DFT results

Ba$_{2}$O$_{8}$Se$_{2}$Sr$_{2}$Zr$_{3}$ in I4/mmm, no. 139 | r2SCAN | volume per atom 17.2 A^3/atom
Pd2Th5O12 in Cmmm, (113) surface | r2SCAN | adsorption energy of intact CH$_{4}$ (r²SCAN) -0.42 eV
BiNaO$_{6}$Ti$_{2}$ in I4mm, no. 107 | r2SCAN | theoretical density 5.57 g/cm³ | energy above the lowest-energy combination of other phases 15 meV/atom | E$_{coh}$ 5.62 eV atom⁻¹ [measured: Na0.5Bi0.5TiO3 (alloy, rhombohedral perovskite, R3c): density = 6.01 g/cm³ (ceramic, X-ray density, powder XRD Rietveld)]
Co$_{5}$Th in P6/mmm, no. 191 | r2SCAN | saturation magnetization 0.96 T | Fermi-level spin polarization magnitude 72 % [measured: saturation moment per atom = 0.783 μB (0 K)]
As$_{5}$Au$_{2}$CsGe$_{2}$La$_{8}$Te$_{2}$ in R-3m, no. 166 | r2SCAN+rVV10 | Wulff-averaged surface energy 0.75 J m-2 | surface area fraction of the dominant form on the equilibrium crystal shape 47 % | particle flatness (Wulff model) 1.91 | equilibrium crystal shape (ECS) elongation 1 | formation energy at a particle size of 5 nm -1.340 eV atom⁻¹
O$_{25}$W$_{9}$ in P2/m, no. 10 | HSE06 | volume per atom 13.7 A^3/atom
rock-salt ScN in Fm-3m | HSE06 | computed direct band gap 2.01 eV [measured: smallest direct gap = 2.1 eV (rock-salt)]
AsGeTa in P4/nmm, no. 129, interstitial hydrogen atom | LDA | E$_{b}$ of one added H atom -1.12 eV | volume occupied by a single inserted H atom 3.8 Å3 | H-induced change in net cell magnetic moment (one atom added) 0.00 Bohr magnetons